With rev-vdW-DF2, we obtain for the reaction Rh(CH2CHCHCH2)(Cp)* → Rh(cyclo[CCHCHCHCH])(CH2CHCHCH2)* + H* on Rh(111) precovered with 5.7 NH per nm² (1.57 nm² cell) (remark: this method missed its lab check on clean surfaces' barriers; an adsorbate's ring lies on the surface, and has nearly left its metal; an adsorbed state may be short-lived) a forward activation barrier from the adsorbed reactant of 0.44 eV. With r²SCAN+rVV10//rev-vdW-DF2, we obtain for the reaction HfH(cyclo[CCHCHCHCH])(Cp)* → HfH(cyclo[CCHCHCHCH])* + (Cp)* on Hf/N-terminated HfN(100) (remark: the same calculation in rev-vdW-DF2 missed its lab check) a forward activation barrier from the adsorbed reactant of 0.83 eV. With r²SCAN+rVV10//rev-vdW-DF2, we obtain for (CH3)2NNH2(a) → N(CH3)2(a) + NH2(a) on Ru(0001) precovered with 2.9 × 10¹⁴ CH2CHCH2/cm² (1.02 nm² cell) (remark: the same calculation in rev-vdW-DF2 missed its lab check on clean surfaces' barriers) a forward activation barrier from the adsorbed reactant of 0.49 eV and a ΔE_TS relative to the clean surface (gas-phase reference for both) of 0.80 eV. With RPBE//rev-vdW-DF2, we obtain for the reaction Ir(CH2CHCH2)(CO)3* → Ir(CH2CHCH2)(CO)2* + CO* on Ir(211) precovered with 7.7 CO per nm² (1.82 nm² cell) (remark: an adsorbed state may be short-lived; it may split as it lands; the reactant is unbound in this method, so this means little) a forward activation barrier from the adsorbed reactant of 0.05 eV. Calculations on Si2H6(ads) → SiH3SiH2(ads) + H(ads) on Si-terminated NiSi2(111), CH2CHCH2-precovered at 5.2 nm⁻² (1.15 nm² cell) with RPBE//rev-vdW-DF2 (remark: the surface itself rearranges; the layer rearranges into a lower form than its reference; the layer has a lower arrangement that the search missed; counts from the reactant's rearranged layer; the search may have missed a lower arrangement of the layer; the reactant is unbound in this method, so this means little) yield a forward activation barrier from the adsorbed reactant of 2.01 eV. With RPBE//rev-vdW-DF2, we obtain for HI* → H* + I* on N(CH3)2-precovered Mo(110) (4.5 N(CH3)2/nm²) (1.12 nm² cell) (remark: the layer rearranges into a higher form than its reference, and a lower one may exist; the saddle is mainly another motion than the bond's breaking; the reactant is unbound in this method, so this means little) a forward activation barrier from the adsorbed reactant of 0.29 eV. With optB88-vdW//rev-vdW-DF2, we obtain for the reaction Mo(N(CH3)2)4* → Mo(CH3NCH2)(N(CH3)2)3* + H* on Si-terminated tetragonal MoSi2(112) precovered with 4.8 I per nm² (1.65 nm² cell) (remark: the same calculation in rev-vdW-DF2 missed its lab check on clean surfaces' barriers; includes a transfer of charge that depends on the cell, and is probably overstated; the layer rearranges into a higher form than its reference, and a lower one may exist) a forward activation barrier from the adsorbed reactant of 1.28 eV. With rev-vdW-DF2, we obtain for the reaction Ti(NH3)Cp2* → Ti(NH2)Cp2* + H* on N/Ti-terminated TiN(100) (remark: this method missed its lab check; the barrier may be far too high, as the path may not begin at the reactant's lowest pose) a forward activation barrier from the adsorbed reactant of 0.78 eV. Calculations on the elementary step SiBr3CH3(ad) → SiBr3(ad) + CH3(ad) on HfSi(210) terminated by Si atoms (axis order b < c < a) with RPBE//rev-vdW-DF2 (remark: the path may rise further; only an estimate, as no saddle converged; further bonds break past the saddle) yield a forward activation barrier from the adsorbed reactant of 0.05 eV and an apparent activation barrier, referenced to the gas-phase reactant of 0.13 eV. With RPBE//rev-vdW-DF2, we obtain for the CH2N* → CH2* + N* step on the (101) face of Al/Cu-terminated θ-CuAl2 a forward activation barrier from the adsorbed reactant of 1.22 eV. With optB88-vdW//rev-vdW-DF2, we obtain for the splitting of surface-bound Si3H8 into adsorbed SiH3SiHSiH3 and one hydrogen adatom on the silicon-terminated (10-12) face of TaSi2 precovered with 7.9 bromine atoms per square nanometer (1.53 nm² cell) (remark: the same calculation in rev-vdW-DF2 missed its lab check on clean surfaces' barriers; the surface itself rearranges; an adsorbed state may be short-lived; it may split as it lands; the layer has a lower arrangement that the search missed; the layer rearranges into a higher form than its reference, and a lower one may exist; may include a further rebuilding of the surface; only an estimate, as no saddle converged) a forward activation barrier from the adsorbed reactant of 1.93 eV. Calculations on the splitting of adsorbed SiH3N(CH3)2 into adsorbed SiH2N(CH3)2 and one hydrogen adatom on Si-terminated Mo3Si(110) with silicon predeposited at an areal density of 8.9 atoms/nm² (1.35 nm² cell) with r²SCAN+rVV10//rev-vdW-DF2 (remark: the same calculation in rev-vdW-DF2 missed its lab check on clean surfaces' barriers) yield a forward activation barrier from the adsorbed reactant of 0.42 eV and an apparent activation barrier, referenced to the gas-phase reactant of -0.73 eV.